At the r²SCAN+rVV10 level, NSr2 [R-3m, #166] shows a ΔEf of -0.72 eV atom⁻¹.
At the r²SCAN0 level, Br32Ca16CrCs15I16 [Cm, #8] shows a ΔEf of -2.15 eV atom⁻¹.
At the DFT-r2SCAN level, Ag2AlLaS4 [I222, #23] shows a ΔEf of -1.23 eV atom⁻¹.
According to r²SCANh, In4AsP3 [I-42m] has a ΔEf of -0.41 eV atom⁻¹.
According to r²SCANh, Ca2IPSSr [P3m1, #156] has a ΔEf of -1.89 eV atom⁻¹.
According to r²SCAN+rVV10, BrClHg11I2O4 [P1, #1] has a ΔEf of -0.40 eV atom⁻¹.
At the DFT-r2SCAN level, In3Ti8O17 [C2/m] shows a ΔEf of -2.88 eV atom⁻¹.
At the r²SCANh level, K8MoNO23Ta7 [P4mm, #99] shows a ΔEf of -2.76 eV atom⁻¹.
At the DFT-r2SCAN level, double perovskite La2LiNbO6 shows a ΔEf of -3.32 eV atom⁻¹.
At the r²SCAN+U level, Ca7Mn8O48Si17 [P1, #1] shows a ΔEf of -2.97 eV atom⁻¹.
At the DFT-r2SCAN level, FeMo3S4 [P-1, #2] shows a ΔEf of -0.71 eV atom⁻¹.
According to DFT-r2SCAN, BiNaO3 [R-3c, #167] has a ΔEf of -1.26 eV atom⁻¹.